Computed values

Task: estimate the r2SCAN result for Si-doped rutile GeO₂ (P42/mnm) with 4.17% of the Ge sites substituted (1.5×10²¹ cm⁻³) (periodic array of neutral dopants, at the undoped r2SCAN lattice, site symmetry mmm) (remark: not checked against measurements).
Answer: interatomic distance from Si averaged over its first nearest neighbors (1NN) 1.810 angstrom, distance from Si to its closest neighboring atom 1.794 angstrom, max. Si NN distance 1.843 angstrom, displacement of the Si atom from its ideal lattice site 0.00 angstrom and mean bond distance between the atom to be replaced and its first neighbours in the perfect host crystal 1.888 angstrom